Simulation summary

Crystal; Symmetry; Theory; Curie temperature [K]; Magnetic ordering temperature in the mean-field approximation [K]; Weiss constant θ [K]; Magnon bandwidth [meV]
monoclinic SrAg₂RhF₈; P2/m; r²SCAN; 92; 125; 125; 115
cubic Nb₆VPt; Pm3̄; r²SCAN; 185; 255; 255; 184